Compound  Symmetry  Functional  Density ρ [g/cc]  Signed distance to the hull of all other phases (positive above) [meV per atom]  Cohesive energy per atom [eV atom⁻¹]  DOS at the Fermi level [per eV per atom]
Pt3La  Pm-3m  r²SCAN+rVV10  16.31  130  6.52  0.58